First-principles data

InGaAlP₃ (space group P3m1, no. 156) | PET-OMat-S (machine-learned potential) | single-crystal elastic constant C44 33.65 GPa | isotropic Poisson ratio (VRH) 0.262 | Vickers hardness (empirical model) 5.995 GPa | v_L (polycrystal) 5.754 km/s | v_t (polycrystal) 3.268 km/s | Debye temperature derived from elastic moduli 382.2 K
WS₃ (tungsten trisulphide) (space group P4/mbm, no. 127) | DFT-r2SCAN (remark: doubtful: it includes the strain energy of another functional's geometry) | structural energy difference relative to the P6/mmm form -216.6 meV/atom
La2ScTiO6 (space group Pm) | DFT-PBEsol | theoretical density 5.076 g/cm³ | average nearest-neighbour interatomic distance 2.053 angstrom | unit-cell parameter a 6.102 angstrom | unit cell dimension b 3.912 angstrom | unit-cell edge length c 6.770 angstrom | lattice angle β of the conventional cell 109.2 degrees
W3VGeSi7 (space group Cm) | optB88-vdW (remark: doubtful: it includes the strain energy of another functional's geometry) | formation energy from the elements -0.12 eV per atom
MgAl2HfO6 (space group P4/mmm), at 6 GPa | PET-OMAD-S (machine-learned potential) | atomic volume 9.2 Å³ per atom
FeSbAs (space group Pmn2₁, no. 31) | DFT-PBE | atomic volume 17.7 Å³ per atom
Heusler Co₂MnGa, ε_[110] = +0.75%, uniaxial | DFT-PBE | theoretical density 8.600 g/cm³ | average nearest-neighbour interatomic distance 2.473 angstrom | minimum first-shell distance around Ga 2.473 angstrom | first-shell Ga bond distance (max.) 2.482 angstrom | avg. transverse strain ε_T -0.223 %
SbVTe₄, free-standing 2D crystal, uniaxially strained in-plane by +3%, normal to a shortest lattice vector, remaining dimensions unchanged | DFT-PBEsol | D(E) averaged from about 0.2 eV below to about 0.2 eV above E_F 0.531 states/eV per atom | spin polarisation near the Fermi level 36.94 % | maximum site-projected spin moment 1.184 Bohr magnetons